formula  case  functional  remark  ¹⁷O quadrupole coupling constant (C_Q) [MHz]
amorphous InGaZnO4 with a low mass density of 4.75 g cm⁻³  O atom (bonded to 2 In and 1 Zn; 3.98 Å from the defect) at an O vacancy holding one H (charge +1; as H on metal; the missing O was bonded to 2 In, 1 Ga and 1 Zn; nearest metals Ga at 2.0 Å, In at 2.0 Å, In at 2.5 Å, Zn at 2.8 Å and Zn at 3.5 Å)  LAK on r2SCAN geometries  such values missed their lab check; a learned potential made the glass  4.62